{"compound": "amorphous SiO2 with 4.1 OH per nm²", "system": "reaction O-H* + Hf(NMe2)4 → O-Hf(NMe2)3* + HNMe2 (Hf(NMe2)4 = tetrakis(dimethylamido)hafnium) at a full inhibitor layer of 1,3-dimethylimidazol-2-ylidene (bound by IMe + H* → C5H9N2*; 0.7 per nm²), 1.45 nm² cell", "method": "HSE06-D3(BJ)//r2SCAN+rVV10", "remark": "not checked against measurements; from a constrained structure, not a true saddle; one patch of a glass that a learned potential made; the slab has a lower form", "transition-state energy (relative to the separated reactants) [eV]": -0.66, "activation barrier (from the adsorbed state) [eV]": 0.66}
{"compound": "the gas-phase reaction Rh(MeCp)(chd) → Rh(chd) + MeCp", "system": "chd: 1,3-cyclohexadiene", "method": "CCSD(T)//PBE0-D3(BJ)", "remark": "not checked against measurements; a structure keeps a stray imaginary mode", "reaction enthalpy at 298 K [kJ/mol]": 471.4}
{"compound": "reaction Ir(cyclo[CCH2CH2CHCHCH2CH2CH])(MeCp)* → Ir(MeCp)* + cyclo[CCH2CH2CHCHCH2CH2CH]* on Ir(211)", "method": "harmonic transition-state theory on rev-vdW-DF2", "remark": "this method missed its lab check on barriers", "log10 of the forward rate constant in s⁻¹ (200 °C)": 12.3, "log10 of the forward rate constant in s⁻¹ (300 °C)": 12.4, "log10 of the forward rate constant in s⁻¹ (400 °C)": 12.4, "log10 of the backward rate constant in s⁻¹ (300 °C, per site at unit coverages)": 8.0}
{"compound": "cation-codoped polar orthorhombic ZrO2 containing Y (3.12% of cation sites) and Ta (3.12% of cation sites)", "system": "no applied stress, one SQS realization with cell contents Zr30YTaO64", "method": "r2SCAN+rVV10", "volume per cation site [Å³]": 33.96, "mean polar displacement of the anions from their fluorite sites [Å]": 0.286}